1. RhAsSe (Pca21): DFT-r2SCAN formation energy per atom -0.7 eV atom⁻¹
2. In2Ga2S3Se (P3m1): PET-MAD-S 1.6+D3(BJ) (machine-learned potential) formation energy per atom -0.7 eV atom⁻¹
3. Sc2In3AlN6 (C2/m): PET-OMAD-S (machine-learned potential) formation energy per atom -0.8 eV atom⁻¹
4. HfZr2Pt3Ni3Zn3 (Imm2): PET-OMat-S (machine-learned potential) formation energy per atom -0.6 eV atom⁻¹
5. Nb5Mo (Cmmm): PET-OMat-S (machine-learned potential) formation energy per atom 0.0 eV atom⁻¹
6. Zr3Mn2Pd (P4/mmm): BLYP formation energy per atom -0.3 eV atom⁻¹
7. InGaPSb (R3m): DFT (LDA) formation energy per atom -0.1 eV atom⁻¹
8. Ta4Ga2CN (P-3m1): DFT-HSE06 (remark: doubtful: it includes the strain energy of another functional's geometry) formation energy per atom -0.7 eV atom⁻¹
9. Ba3Cd2Sb4 (C2/m): DFT-PBEsol formation energy per atom -0.8 eV atom⁻¹
10. InAl2NP2 (Imm2): PET-OMat-S (machine-learned potential) formation energy per atom -0.5 eV atom⁻¹
11. RuPt2AgAl2 (P-4m2): DFT-HSE06 formation energy per atom -0.2 eV atom⁻¹
12. MnFeAl (P4/nmm): DFT (LDA) (remark: doubtful) formation energy per atom -0.3 eV atom⁻¹
13. B2Al4P5As (P3m1): DFT (LDA) formation energy per atom -0.2 eV atom⁻¹
14. WAs2 (P-6m2): MACE-MPA-0 (machine-learned potential) formation energy per atom -0.1 eV atom⁻¹
15. NbVN2 (Pmm2), 3 + 3 superlattice: DFT-PBEsol formation energy per atom -1.3 eV atom⁻¹
16. Li3Zr3PdPt2Ga3 (Imm2): optB88-vdW (remark: doubtful: it includes the strain energy of another functional's geometry) formation energy per atom -0.8 eV atom⁻¹
17. Sc4PAsSb2 (P2/m): vdW-DF-cx formation energy per atom -1.3 eV atom⁻¹
18. SnHfO3 (R3m): DFT-PBEsol formation energy per atom -2.6 eV atom⁻¹
19. Ca2SiSe4 (Ama2): DFT (LDA) (remark: doubtful: it includes the strain energy of another functional's geometry) formation energy per atom -1.3 eV atom⁻¹
20. ZnFeSb (P4/nmm): optB86b-vdW (remark: doubtful: it includes the strain energy of another functional's geometry) formation energy per atom 0.0 eV atom⁻¹
21. Ti2WNi (P4/mmm): OFR2 formation energy per atom -0.2 eV atom⁻¹
22. AuAlS2 (I-42d): rSCAN formation energy per atom -0.7 eV atom⁻¹
23. KLi2AsBr6 (R-3): GAM (remark: doubtful: it includes the strain energy of another functional's geometry) formation energy per atom -1.1 eV atom⁻¹
24. SrCoO6Br (P312): MS2 formation energy per atom -1.1 eV atom⁻¹